Computed values

Within PBEsol, a (100)-oriented surface of Sc3Al2N5 [C2/m] (film thickness 8.8 Å) is found to have a surface energy of 3.07 J m⁻². Within LDA, a (11-20)-oriented surface of CdSnPAs [R3m] (film thickness 6.4 Å) (remark: doubtful: it includes the strain energy of another functional's geometry) is found to have a surface energy of 0.69 J m⁻². Within EAM (force field), a (001)-oriented surface of Mg2Ag5 [C2/m] (film thickness 6.6 Å) is found to have a surface energy of 0.91 J m⁻². Within SevenNet-0 (machine-learned potential), a (010)-oriented surface of CoPtAl2 [Pmc21] (film thickness 15.5 Å) is found to have a surface energy of 1.34 J m⁻². The (110) surface of GeSe2 [Pa-3] (9.6 Å film) was studied in LDA (remark: doubtful: it includes the strain energy of another functional's geometry), where its surface energy equals 0.34 J m⁻². Within LDA, a (110)-oriented surface of W6C5 [C2/m] (film thickness 8.7 Å) (remark: doubtful: it includes the strain energy of another functional's geometry) is found to have a surface energy of 2.59 J m⁻². A (100)-oriented surface of WGeSi [I4mm] (film thickness 6.6 Å) was studied in PET-OMat-S (machine-learned potential), where its surface energy equals 2.19 J m⁻². A (100)-oriented surface of W2MoSi6 [C2/m] (film thickness 11.7 Å) was studied in CHGNet 0.3.0 (machine-learned potential), where its surface energy equals 0.63 J m⁻². Within PBEsol, a (111)-oriented surface of YSn3 [Pm-3m] (film thickness 8.0 Å) (remark: doubtful: it includes the strain energy of another functional's geometry) is found to have a surface energy of 0.40 J m⁻². Within PBEsol, a (10-10)-oriented surface of Zr2AlN [P63/mmc] (film thickness 14.0 Å) is found to have a surface energy of 2.42 J m⁻². Within PBEsol, a (010)-oriented surface of Nb2WMo2 [Fmm2] (film thickness 9.1 Å) (remark: doubtful: it includes the strain energy of another functional's geometry) is found to have a surface energy of 3.07 J m⁻². Within PET-OMat-S (machine-learned potential), the (110) surface of fluorite-type CoSi2 [Fm-3m] (9.5 Å film) is found to have a surface energy of 1.64 J m⁻². Within PET-OMat-S (machine-learned potential), a (11-20)-oriented surface of B4 magnesium selenide (film thickness 6.3 Å) is found to have a surface energy of 0.43 J m⁻². The (010) surface of InGa2Al2As5 [Imm2] (8.1 Å film) was studied in PET-OMAD-S (machine-learned potential), where its surface energy equals 0.65 J m⁻². Within PBEsol, a (110)-oriented surface of rock salt europous oxide (film thickness 5.3 Å) is found to have a surface energy of 1.34 J m⁻². Measurements on TiO2 (brookite, Pbca) find a mean surface energy of 1 J/m² (calorimetry). A (010)-oriented surface of brookite titanium(IV) oxide [Pbca] (film thickness 13.8 Å) was studied in PBE (remark: doubtful: it includes the strain energy of another functional's geometry), where its surface energy equals 0.91 J m⁻². Within SevenNet-l3i5 (machine-learned potential), a (11-20)-oriented surface of HfNbC2 [P-6m2] (film thickness 4.8 Å) is found to have a surface energy of 2.89 J m⁻². A (010)-oriented surface of YSc2In2N5 [Immm] (film thickness 4.7 Å) was studied in PBEsol, where its surface energy equals 0.97 J m⁻². Within PBE, a (100)-oriented surface of CuBiOTe [P4/nmm] (film thickness 6.1 Å) is found to have a surface energy of 0.35 J m⁻². Within PET-MAD-S 1.6 (machine-learned potential), a (010)-oriented surface of Zn3STe2 [Cm] (film thickness 12.6 Å) is found to have a surface energy of 0.34 J m⁻². Within PBEsol, the (11-20) surface of KCrS2 [R-3m] (7.2 Å film) is found to have a surface energy of 0.64 J m⁻². Within PET-OMat-S (machine-learned potential), a (010)-oriented surface of SnGeSb2Te5 [Cm] (film thickness 12.4 Å) is found to have a surface energy of 0.08 J m⁻². A (110)-oriented surface of InPbTe2 [P4/mmm] (film thickness 12.6 Å) was studied in PBEsol, where its surface energy equals 0.21 J m⁻². Within PBEsol, the (010) surface of Ti3CN2 [Cmmm] (6.4 Å film) is found to have a surface energy of 1.67 J m⁻². Within SevenNet-l3i5 (machine-learned potential), a (10-10)-oriented surface of Mg3Cd3S3Te2Se [P31m] (film thickness 13.0 Å) is found to have a surface energy of 0.26 J m⁻². A (010)-oriented surface of orthorhombic barium diiodide (film thickness 5.4 Å) was studied in PET-OMAD-S+D3(BJ) (machine-learned potential), where its surface energy equals 0.26 J m⁻². A (100)-oriented surface of IrPdSi2 [Pmn21] (film thickness 5.3 Å) was studied in PBEsol, where its surface energy equals 2.02 J m⁻². Within LDA, a (11-20)-oriented surface of ZrTiC2 [R-3m] (film thickness 8.0 Å) (remark: doubtful: it includes the strain energy of another functional's geometry) is found to have a surface energy of 3.85 J m⁻². Within optB86b-vdW, a (10-10)-oriented surface of alpha-ditantalum carbide [P-3m1] (film thickness 13.4 Å) (remark: doubtful: it includes the strain energy of another functional's geometry) is found to have a surface energy of 4.00 J m⁻². A (110)-oriented surface of TiNbRu2 [Fm-3m] (film thickness 8.7 Å) was studied in r2SCAN, where its surface energy equals 2.25 J m⁻². A (110)-oriented surface of L10 NiFe [P4/mmm] (film thickness 7.1 Å) was studied in PBEsol (remark: doubtful: it includes the strain energy of another functional's geometry), where its surface energy equals 3.01 J m⁻². Within PBE, a (100)-oriented surface of Co2Al5 [C2/m] (film thickness 11.1 Å) (remark: doubtful: it includes the strain energy of another functional's geometry) is found to have a surface energy of 1.49 J m⁻².